Simulation summary

Calculations on CoIn2GeO6 [R3, No. 146] with r2SCAN yield a total magnetic moment per atom of 0.3 μ_B/atom.
Calculations on Hf4FeZn3 [P4/mmm, No. 123] ((100)-layered antiferromagnetic order) with r2SCAN yield a total magnetic moment per atom of 0.0 μ_B/atom.
With rVV10, we obtain for FeNbF6 [Fm-3m] (at 4.5 GPa) a total magnetic moment per atom of 0.4 μ_B/atom.
Calculations on MnFe4Pt3 [Pm, No. 6] ((001) in-plane biaxial strain of +2%) with PBEsol yield a total magnetic moment per atom of 0.0 μ_B/atom.
With v2-sregTM, we obtain for Cr7S8 [C2/m, No. 12] (remark: not the ground state) a total magnetic moment per atom of 1.2 μ_B/atom.
With LDA+SOC, we obtain for LiMgCoPb [F-43m, No. 216] (remark: doubtful) a total magnetic moment per atom of 0.0 μ_B/atom.
Calculations on CrCu4 [I4/m, No. 87] with LDA yield a total magnetic moment per atom of 0.6 μ_B/atom.
Calculations on orthorhombic SrCuO2 with r2SCAN yield a total magnetic moment per atom of 0.2 μ_B/atom.
Calculations on manganese disilicide (MnSi2) [Fm-3m, No. 225] with LDA yield a total magnetic moment per atom of 0.0 μ_B/atom.
With PBEsol, we obtain for uranium nitride chloride (UNCl) [P4/nmm, No. 129] a total magnetic moment per atom of 0.7 μ_B/atom.
Calculations on AlMn [P4/mmm, No. 123] ((001) in-plane biaxial strain of +2.4%) with WC (remark: not the ground state) yield a total magnetic moment per atom of 0.0 μ_B/atom.
With PBEsol+SOC, we obtain for LaCrCl2F4 [I4/mmm, No. 139] a total magnetic moment per atom of 0.4 μ_B/atom.
With PBEsol+SOC, we obtain for Pr2ZnSi [P4/mmm] a total magnetic moment per atom of 1.1 μ_B/atom.
Calculations on double perovskite LiLa2RuO6 ((001) in-plane biaxial strain of -1.2%) with r2SCAN yield a total magnetic moment per atom of 0.3 μ_B/atom.
Calculations on Ti3Pt5 [P2/m, No. 10] with r2SCAN yield a total magnetic moment per atom of 0.0 μ_B/atom.
With PBEsol, we obtain for Sc3Mn2IrSnGe2 [Amm2, No. 38] (+4.5% axial strain in the [010] direction) a total magnetic moment per atom of 0.7 μ_B/atom.
Calculations on MnAgF6 [R-3, No. 148] with HSE06 yield a total magnetic moment per atom of 0.2 μ_B/atom.
Calculations on RbMnVF6 [P312, No. 149] with PBEsol yield a total magnetic moment per atom of 0.8 μ_B/atom.
With rVV10, we obtain for MnSnSe4 [P2/m] (spins up-down-up-down) a total magnetic moment per atom of 0.0 μ_B/atom.
Calculations on CaCuFeP2 [I-4m2, No. 119] with HSE06 (remark: not the ground state) yield a total magnetic moment per atom of 0.5 μ_B/atom.
Calculations on CuNi2IO6 [R3] with HISS yield a total magnetic moment per atom of 0.4 μ_B/atom.
Calculations on Hf5MoCo4 [P4/mmm, No. 123] (+3% shear deformation between [100] and [001]) with r2SCAN yield a total magnetic moment per atom of 0.3 μ_B/atom.
With PBEsol, we obtain for Co4Ni3Ag [P-4m2, No. 115] a total magnetic moment per atom of 1.0 μ_B/atom.
Calculations on Cd3MnS3Se [Amm2, No. 38] ((001) in-plane biaxial strain of +1%) with HSE06 yield a total magnetic moment per atom of 0.6 μ_B/atom.
Calculations on Ir2CoPt [P4mm, No. 99] (magnetic configuration: parallel) with rVV10 yield a total magnetic moment per atom of 0.4 μ_B/atom.
Calculations on MnAu3Mg [P21/m, No. 11] with HISS yield a total magnetic moment per atom of 0.9 μ_B/atom.
With N12, we obtain for Mn2MoN [R-3m, No. 166] (remark: not the ground state) a total magnetic moment per atom of 0.7 μ_B/atom.
Calculations on NiCrSb2 [P63/mmc, No. 194] with r2SCAN (remark: not the ground state) yield a total magnetic moment per atom of 1.0 μ_B/atom.
Calculations on Co4Si [I4/m, No. 87] ((001)-layered antiferromagnetic order) with WC yield a total magnetic moment per atom of 0.0 μ_B/atom.
With vdW-DF2, we obtain for SmTeF [P4/nmm, No. 129] a total magnetic moment per atom of 1.8 μ_B/atom.
Calculations on WMoRuCo3 [R3m] with MGGAC yield a total magnetic moment per atom of 0.9 μ_B/atom.
Calculations on V2NbCo3 [P4/mmm, No. 123] with r2SCAN+SOC yield a total magnetic moment per atom of 0.6 μ_B/atom.